First-principles data

Crystal, System, Method, Remark, Result
oxygen vacancy with 2 incorporated hydrogen atoms near the interface of amorphous HfO2 on amorphous SiO2, 0.3 Å into the amorphous HfO2 from interface 1, HISS, one site in one model; a metastable level in HSE06; the glass itself may hold the carrier; the passivant doesn't stay bonded at the defect; the same calculation in HSE06 missed its lab check, transition level above valence band of amorphous HfO2 (+3/+2) 0.81 eV
oxygen vacancy near the a-HfO2/a-Al2O3 interface, "5.1 Å into the amorphous Al2O3 from interface 2, at a site bonded to 3 Al", TASK, one site in one model; not converged with the cell's size; a lower structure may be missing; the same calculation in HSE06 missed its lab check, transition level above valence band of amorphous HfO2 (+2/0) 3.04 eV
oxygen vacancy near the a-HfO2/a-InGa3Zn2O8 interface, "4.4 Å into the amorphous HfO2 from interface 1, at a site bonded to 3 Hf", HSE06, one site in one model; one charge is only metastable; the defect moves or rebonds away from this site; a lower structure may be missing; this method missed its lab check, transition level above valence band of amorphous HfO2 (+2/0) 4.62 eV; transition level below conduction band of amorphous HfO2 (+2/0) 0.93 eV
O_i point defect near the interface of a-HfO2 on a-In3GaZn2O8, "1.8 Å into the amorphous In3GaZn2O8 from interface 1, bonded to 1 Hf + 1 O at charge +2, bonded to 1 Hf + 2 Zn at charge -2", HSE06, one site in one model; the glass itself may hold the carrier; its depth differs with its charge; this method missed its lab check, transition level above valence band of amorphous HfO2 (0/-2) 1.97 eV; transition level below conduction band of amorphous HfO2 (0/-2) 3.58 eV
H_i point defect near the interface of a-HfO2 on a-InGaZn4O7, "4.7 Å into the amorphous HfO2 from interface 1, bonded to 1 O at charge +1, bonded to 3 Hf at charge -1", HSE06, one site in one model; one charge is only metastable; this method missed its lab check, transition level above valence band of amorphous HfO2 (+1/-1) 3.82 eV; transition level below conduction band of amorphous HfO2 (+1/-1) 1.73 eV
a Si dangling bond (backed by two Si and one O) near the interface of HfO2 on Si(001), "0.6 Å into the Si from interface 2, the lower (001) face of Si against HfO2", HSE06, one site in one model; this method failed its lab check, transition level above valence band of amorphous HfO2 (0/-1) 3.86 eV; transition level below conduction band of amorphous HfO2 (0/-1) 1.69 eV